Simulation summary

amorphous indium-gallium oxide (1:5 In:Ga), O atom (bonded to 3 Ga; 2.74 Å from the defect) at interstitial H (charge +1; as a hydroxyl; nearest metals Ga at 2.3 Å, Ga at 2.6 Å, Ga at 2.6 Å, Ga at 2.7 Å and Ga at 2.9 Å)
functional: r²SCAN
remark: not checked against measurements; a learned potential made the glass; without the cell's charged background, about 0.2 eV higher per unit of positive charge; with the core hole its sign may differ
initial-state O 1s binding-energy shift (relative to its element's mean in the defect-free film): 0.02 eV
initial-state O 1s binding-energy shift (relative to the same atom without the defect): 0.00 eV

gas-phase reaction SeMe2 + NH3 → SeMe(NH2) + CH4
functional: transition-state theory on r²SCAN-D4//ωB97M-V
remark: not checked against measurements; the program warned about an electronic state; the barrier from the reactants' complex may be much higher
log10 of the rate per molecule in s⁻¹ under 100 Pa of the co-reactant (200 °C): -33.8
log10 of the rate per molecule in s⁻¹ under 100 Pa of the co-reactant (300 °C): -27.3
log10 of the rate per molecule in s⁻¹ under 100 Pa of the co-reactant (400 °C): -22.7

Si + Tl system (two neutral atoms in free space), ΔE = E_pair − ΣE_atom, lowest electronic state identified
functional: scalar-relativistic CCSD(T)
remark: not checked against measurements; lacks spin-orbit coupling, which matters here
interaction energy (1 Å apart): 137.4 eV
interaction energy (1.1 Å apart): 87.71 eV
interaction energy (1.2 Å apart): 56.95 eV
interaction energy (1.3 Å apart): 37.38 eV
interaction energy (1.4 Å apart): 24.58 eV
interaction energy (1.5 Å apart): 16.03 eV

amorphous mixed oxide of indium, gallium and zinc in the atomic proportions 1:3:2, O atom (neighbours Ga at 1.94 Å (which has 4 O), Ga at 1.94 Å (4 O), Zn at 2.11 Å (4 O), In at 2.24 Å (5 O); 3.72 Å from the defect) at an O vacancy (charge +2; the missing O was bonded to 2 In, 1 Ga and 1 Zn; nearest metals Ga at 2.1 Å, In at 2.3 Å, Zn at 2.5 Å, In at 2.7 Å and Ga at 3.6 Å)
functional: LAK with a full core hole on r²SCAN geometries
remark: such values missed their lab check; a learned potential made the glass; includes a lasting rearrangement of the glass
shift of the onset of the O K-edge absorption (relative to the same atom without the defect): 0.72 eV
shift of the centroid of the O K-edge absorption (relative to the same atom without the defect): -0.07 eV